Computed values

| Formula | Space group | System | experimental value | Method | Remark | Result |
|---|---|---|---|---|---|---|
| cubic Cu2O | Pn-3m, no. 224 | +4.5% biaxial strain in the (001) plane | - | PET-OMAD-S+D3(BJ) (machine-learned potential) | - | strain energy Es 0.575 meV per atom; average in-plane stress (σxx + σyy)/2 (tensile > 0) 0.961 GPa |
| cubic FePt | Pm-3m, no. 221 | - | FePt (L1_0, P4/mmm): saturation moment per atom 1.7 μB (approximate value, magnetometry) | r²SCAN | not the ground state | net magnetization 1.80 μ_B/atom |